compound; symmetry; system; method; remark; result
MgNiSb; Pnma; -; DFT (r2SCAN); -; atomic volume 18 Å^3/atom
LaLuAg2Pb2; P3m1; (10-12) surface; DFT (r2SCAN); on the Ag side of (10−12), nearest to Ag and Lu; r2SCAN dissociative adsorption energy of CH₄ (adjacent fragments) -0.16 eV